Calculated properties

Ag3GeMg2 [#194]
functional: r²SCAN
average volume of magnesium atoms by Bader partitioning: 7.5 Å3
average volume of silver atoms by Bader partitioning: 24.2 Å3
average volume of germanium atoms by Bader partitioning: 23.6 Å3

LaInO3 [P63cm]
functional: r²SCAN shifted to the HSE06 gap
refractive index perpendicular to the c axis at 589 nm: 2.04
refractive index at 589 nm for light polarized along c: 2.02

Pt4Ru [#166]
functional: r²SCAN
shortest Ru–Pt bond length: 2.68 Å
shortest Pt–Pt distance: 2.76 Å

BiCoO6Pd [#163]
functional: r²SCAN+U
solar absorptance αs (opaque): 67 %
daylight transmittance of a 10 nm film: 61 %
width of the energy range where the principal components of Re ε differ in sign: 0.00 eV
mean imaginary dielectric constant ε₂ due to interband transitions at wavelengths of 800 to 2500 nm: 10

Hf4Ni7Ge6 [Im-3m]
functional: r²SCAN
ΔHf: -0.58 eV/atom

Ag2Rb2SnTe4 [#42]
functional: r²SCAN+rVV10
average electron effective mass: 0.41 mₑ

AuBr2ClRb [#12]
functional: r²SCAN+rVV10
elastic modulus c46: -4.1 GPa

Br6PbRbSb [#149]
functional: r²SCAN shifted to the HSE06 gap + spin-orbit coupling
refractive index perpendicular to the c axis at 589 nm: 2.23
refractive index at 589 nm for light polarized along c: 2.19

MnNiRh6 [#123]
functional: r²SCAN
volume: 13.4 Å³ per atom

Zr5Rh4Pd [P4/mmm]
functional: r²SCAN
Zr 4d partial density of states at the Fermi level per eV per Zr atom: 0.91
Rh 4d partial density of states at the Fermi level per eV per Rh atom: 0.61
Pd 4d partial density of states at the Fermi level per eV per Pd atom: 0.25

O8P2PbTh [#2]
functional: r²SCAN
number of electrons in occupied 6s states per Pb atom: 1.9
occupied Pb 6s band centre relative to the VBM: -4.42 eV
number of electrons in occupied 6p states per Pb atom: 0.8
occupied Pb 6p band centre relative to the VBM: -3.76 eV
number of electrons in occupied 6d states per Th atom: 1.3
occupied Th 6d band centre relative to the VBM: -4.18 eV

YbZnSn [P63mc]
functional: r²SCAN
free-carrier plasma energy without interband screening: 2.34 eV
minimum unscreened ħω_p over polarizations: 1.56 eV
first (lowest) plasmon energy: 13.52 eV
solar absorptance αs (opaque): 48 %
daylight transmittance of a 10 nm film: 12 %
width of the energy range where the principal components of Re ε differ in sign: 0.00 eV